Within PBE, the Fe-Mn compound Fe13Mn3 (P4/mmm) is found to have a formation energy of 0.05 eV per atom.